Simulation summary

## Al1 Fe3 Y2 in P63/mmc, (10-10)-oriented surface, 13.4 Å thick layer
r2SCAN+rVV10 results
E_vac − EF: 3.04 eV

## La1 Mg1 Si2 in I41/amd, (110)-oriented surface, 7.6 Å thick layer
mBEEF results
E_vac − EF: 3.73 eV

## HfZrVN3 in Imm2, (010) surface, 6.7 Å film
GGA-PBEsol results
E_vac − EF: 2.64 eV

## Ir2Rh in Immm, (001) surface, 16.2 Å film
HSE results
E_vac − EF: 4.74 eV

## Mg3Zn2In, (110) film, about 9 Å thick (on the ordered crystal's own axes), with Ca for the outermost Mg
GGA-PBEsol results
E_vac − EF: 3.13 eV

## L21 ScNi2Al, (110)-oriented surface, 4.2 Å thick layer
r2SCAN+rVV10 results
E_vac − EF: 3.59 eV

## Ir1 O2, film with its surfaces parallel to the (100) planes, thickness of about 9 Å, with substitution of the outermost O by S
optB86b-vdW results
E_vac − EF: 5.49 eV

## CaLa2Ag6 in P6/mmm, (10-10) surface, 14.3 Å film
vdW-DF-cx results
E_vac − EF: 3.13 eV

## Al4 Cu1 in R-3m, (10-11)-oriented surface, 12.1 Å thick layer
r2SCAN+D3(BJ) results
E_vac − EF: 4.30 eV

## Rh1 Ru1 Zr4 in P4/mmm, (110)-oriented surface, 6.9 Å thick layer
r2SCAN+rVV10 results
E_vac − EF: 3.86 eV

## I1 S1 Y1, Cl at the S position in a sheet, 1 out of 12
HSE results
remark: doubtful
E_vac − EF: 3.69 eV

## Cu1 In1 Sc1 in P-62m, (10-10)-oriented surface, 6.3 Å thick layer
GGA-PBEsol results
E_vac − EF: 3.84 eV

## Nb in Cccm, (001)-oriented surface, 14.4 Å thick layer
HSE results
E_vac − EF: 4.67 eV
observed: Nb (bcc, Im-3m): work function = 4.02 eV (single crystal, (001) face)

## La6Co2Pd in P-31m, (11-20) surface, 10.4 Å film
r²SCAN results
E_vac − EF: 2.57 eV

## Ta6W5Mo in Immm, (010) surface, 13.6 Å film
HSE results
E_vac − EF: 4.91 eV

## Hf2 Se3 in C2/c, (010)-oriented surface, 22.3 Å thick layer
DFT-LDA results
E_vac − EF: 4.23 eV

## Ir1 Mn1 Ti4, film with its surfaces parallel to the (110) planes, thickness of about 8 Å, with substitution of the outermost Ir by Pt
HSE results
E_vac − EF: 4.26 eV

## Ir2CoZn, (110) film, about 8 Å thick
mBEEF results
E_vac − EF: 5.17 eV

## PdAu2Cu2Zn2 in C2/m, (001) surface, 6.3 Å film
GGA-PBEsol results
E_vac − EF: 4.80 eV

## BaRhPdSb2, (100) film, about 9 Å thick (on the ordered crystal's own axes), with Ir for the outermost Rh
r²SCAN results
E_vac − EF: 3.86 eV

## Nb1 Pt1 S2 Se2 in Pm, two-dimensional (2D) nanosheet, 1 layer thick
HSE06+D3(BJ) results
remark: doubtful
E_vac − EF: 5.10 eV

## Ni2 Pt1 Sn4 in R-3m, (10-11)-oriented surface, 10.7 Å thick layer
HISS results
E_vac − EF: 4.61 eV

## MgAgZn2 in I-4m2, (100) surface, 4.1 Å film
DFT-LDA results
E_vac − EF: 3.99 eV

## Ag1 Ni2 Si1 in P4/mmm, (110)-oriented surface, 9.7 Å thick layer
rev-vdW-DF2 results
E_vac − EF: 4.85 eV